DFT results

tungsten carbide (space group P-6m2, No. 187), diffusion of interstitial O, along the fastest axis, almost isotropic, H2O and H2 partial pressures of 1 bar each, dilute-solution approximation, compound formation neglected; PBEsol + harmonic transition-state theory on rescaled r2SCAN geometries and vibrations (remark: not checked against measurements; a lower path may have been missed); log10 P (permeability in atoms/m/s, T = 100 °C): -78.6; log10 P (permeability in atoms/m/s, T = 400 °C): -34.3; log10 P (permeability in atoms/m/s, T = 800 °C): -13.7
amorphous ternary oxide containing indium and zinc in a mole ratio of 2 to 1, O atom (bonded to 3 In and 1 Zn; 1.74 Å from the defect) at two interstitial H from a split H2 (charge 0; as one H on metal and a hydroxyl; the metals nearest to either H are Zn at 1.6 Å, Zn at 1.7 Å, In at 2.6 Å, Zn at 2.6 Å and In at 2.6 Å); LAK on r2SCAN geometries (remark: such values missed their lab check; a learned potential made the glass); ¹⁷O quadrupolar coupling constant C_Q: 2.57 MHz
InAs (F-43m) with Sb on 6.25% of the As sites (1.1×10²¹ cm⁻³), periodic array of neutral dopants, at the undoped r2SCAN+rVV10 lattice, no spin-orbit coupling; TASK on r2SCAN geometries (remark: not checked against measurements); conduction band velocity renormalization v/v_undoped at the nominal Fermi level for one electron per dopant (corrected for Brillouin-zone folding): 1; conduction-band unfolding weight at the nominal Fermi energy for one electron per impurity: 97 %; relative Sb weight in conduction-band states at the one-electron-per-dopant filling level: 2.8 %; fraction of the conduction band on the replaced host atom prior to doping, at the filling level for one electron per dopant: 3.1 %
cuprite cuprous oxide, diffusion of interstitial Ge, path: the lowest for long-range travel, charge +2; HSE06 (remark: a rival form or path lies close; not checked against measurements); ΔVm (> 0 if the migration barrier rises under compression): -6.0 Å³; strain derivative of the migration barrier for biaxial strain in the (001) plane (tensile positive), minimum over orientations: 11 meV/%; highest slope of migration energy vs. tensile biaxial strain in the (001) plane among hop orientations: 16 meV/%; lower limit over orientations of the slope of hopping barrier versus tensile strain, uniaxial loading along [110]: -13 meV/%; largest (most positive) strain coefficient of the migration energy among orientations, under uniaxial tension along [110]: 20 meV/%